{"formula": "SrAl2ZrO6", "sg": "I-42m, #121", "xc": "PBE", "hole mass (harmonic mean over directions) [m_e]": 0.997}
{"formula": "monoclinic Na2CO3", "case": "+0.75% isotropic strain within the (001) plane", "xc": "PBEsol+D3(BJ)", "remark": "doubtful", "hole mass (harmonic mean over directions) [m_e]": 2.995}
{"formula": "baddeleyite (ZrO2)", "case": "+0.75% isotropic strain within the (001) plane", "xc": "PBE", "remark": "doubtful", "hole mass (harmonic mean over directions) [m_e]": 2.457}
{"formula": "GeSi2N4", "sg": "Cc, #9", "case": "-3% strain applied along the [001] axis", "xc": "PBEsol", "remark": "doubtful", "hole mass (harmonic mean over directions) [m_e]": 1.181}